First-principles data

TiI4 adsorbed on hydroxylated m-HfO2(-111), 2.3 terminal + 2.3 bridging OH nm⁻², coverage 0.76 per nm², intact | r2SCAN+rVV10 (remark: a bond of the surface opens) | slab deformation energy 2.82 eV | E(adsorbate in adsorbed geometry) − E(relaxed free adsorbate) 2.39 eV | adsorbate-slab interaction energy, excluding deformation energies -7.75 eV | nonlocal vdW term of the adsorption energy -0.83 eV | change in zero-point energy upon adsorption 0.02 eV | highest adsorbate harmonic frequency 793 cm-1
MgCp2 adsorbed on amorphous Si3N4 with 4.3 NH2 and 4.3 NH per nm², coverage 0.86 per nm², intact | r2SCAN+rVV10 (remark: partly dissociated, with a bond stretched by over 18%; one small patch, and a learned potential made the glass; the surface is metastable, as it has a lower form) | slab deformation energy 0.69 eV | E(adsorbate in adsorbed geometry) − E(relaxed free adsorbate) 1.76 eV | adsorbate-slab interaction energy, excluding deformation energies -3.68 eV | nonlocal vdW term of the adsorption energy -0.57 eV
HNEt2 adsorbed on bare Ge(100), with buckled dimers (p(2×2)), coverage 0.78 per nm², intact | r2SCAN+rVV10 | slab deformation energy 0.17 eV | E(adsorbate in adsorbed geometry) − E(relaxed free adsorbate) 0.15 eV | adsorbate-slab interaction energy, excluding deformation energies -1.95 eV | nonlocal vdW term of the adsorption energy -0.37 eV
SiI4 adsorbed on OH-terminated amorphous Al2O3 (7.2 OH nm⁻²), coverage 0.90 per nm², intact | r2SCAN+rVV10 (remark: one small patch, and a learned potential made the glass; the surface is metastable, as it has a lower form; at best metastable, as a reacted form is lower in r2SCAN+rVV10) | slab deformation energy 0.58 eV | E(adsorbate in adsorbed geometry) − E(relaxed free adsorbate) 1.15 eV | adsorbate-slab interaction energy, excluding deformation energies -2.55 eV | nonlocal vdW term of the adsorption energy -0.55 eV | change in zero-point energy upon adsorption 0.01 eV | highest adsorbate harmonic frequency 381 cm-1
AlMe2(OiPr) adsorbed on bare α-quartz SiO2(0001), closed by siloxane bridges, coverage 0.70 per nm², intact | r2SCAN+rVV10 | slab deformation energy 1.65 eV | E(adsorbate in adsorbed geometry) − E(relaxed free adsorbate) 0.58 eV | adsorbate-slab interaction energy, excluding deformation energies -3.30 eV | nonlocal vdW term of the adsorption energy -0.51 eV
GaMe3 adsorbed on Si(100)-(2×1), with one OH and one H on each dimer, and every OH on the same side of the row, coverage 0.85 per nm², intact | r2SCAN+rVV10 | slab deformation energy 0.10 eV | E(adsorbate in adsorbed geometry) − E(relaxed free adsorbate) 0.14 eV | adsorbate-slab interaction energy, excluding deformation energies -1.14 eV | nonlocal vdW term of the adsorption energy -0.32 eV
clean TiN(100) with adsorbed CH3F, coverage 0.86 per nm², intact | r2SCAN+rVV10 (remark: the program warned about an electronic state) | slab deformation energy 0.02 eV | E(adsorbate in adsorbed geometry) − E(relaxed free adsorbate) 0.01 eV | adsorbate-slab interaction energy, excluding deformation energies -0.53 eV | nonlocal vdW term of the adsorption energy -0.18 eV | change in zero-point energy upon adsorption 0.04 eV | highest adsorbate harmonic frequency 3144 cm-1
chlorine adatom on a clean ruthenium (0001) surface, coverage 0.99 per nm² | r2SCAN+rVV10 | slab deformation energy 0.04 eV | adsorbate-slab interaction energy, excluding deformation energies -4.21 eV | nonlocal vdW term of the adsorption energy -0.20 eV | change in zero-point energy upon adsorption 0.03 eV | highest adsorbate harmonic frequency 272 cm-1
AlCl3 on free-standing graphene, coverage 0.77 per nm², intact | r2SCAN+rVV10 | slab deformation energy 0.02 eV | E(adsorbate in adsorbed geometry) − E(relaxed free adsorbate) 0.11 eV | adsorbate-slab interaction energy, excluding deformation energies -0.65 eV | nonlocal vdW term of the adsorption energy -0.30 eV | change in zero-point energy upon adsorption 0.01 eV | highest adsorbate harmonic frequency 597 cm-1
thiophene adsorbed on a free monolayer of MoS2, coverage 0.72 per nm², intact | r2SCAN+rVV10 | slab deformation energy 0.00 eV | E(adsorbate in adsorbed geometry) − E(relaxed free adsorbate) 0.00 eV | adsorbate-slab interaction energy, excluding deformation energies -0.46 eV | nonlocal vdW term of the adsorption energy -0.31 eV
atomic F adsorbed on 4H-SiC(000-1), with one H on each top C atom, coverage 1.02 per nm² | r2SCAN+rVV10 (remark: a bond of the surface opens) | slab deformation energy 3.84 eV | adsorbate-slab interaction energy, excluding deformation energies -6.79 eV | nonlocal vdW term of the adsorption energy -0.03 eV | change in zero-point energy upon adsorption 0.07 eV | highest adsorbate harmonic frequency 785 cm-1
adsorbed MoO2Cl2 on a fluorinated monoclinic ZrO2 (-111) surface carrying 18.0 F atoms per nm², coverage 0.75 per nm², intact | r2SCAN+rVV10 (remark: the surface is metastable, as it has a lower form; a bond of the surface opens) | slab deformation energy 0.69 eV | E(adsorbate in adsorbed geometry) − E(relaxed free adsorbate) 0.40 eV | adsorbate-slab interaction energy, excluding deformation energies -2.14 eV | nonlocal vdW term of the adsorption energy -0.41 eV | change in zero-point energy upon adsorption 0.04 eV | highest adsorbate harmonic frequency 1045 cm-1